Computed values

1. CuCo<sub>2</sub>SiO<sub>5</sub> in C2/m: HSE06, on the structure from r2SCAN+U, of the electrons alone, at long wavelengths refractive index n 1.876, birefringence Δn 0.066
2. anti-K2NiF4-type Ca<sub>4</sub>Bi<sub>2</sub>O: r2SCAN, of the electrons alone, at long wavelengths refractive index n 2.948, birefringence Δn 0.129
3. TlFeMo2O8 in P-3: HSE06, on the structure from r2SCAN+U, of the electrons alone, at long wavelengths refractive index n 1.912, birefringence Δn 0.090
4. BaCaZr2O6 in Imm2: r2SCAN, of the electrons alone, at long wavelengths refractive index n 2.095, birefringence Δn 0.002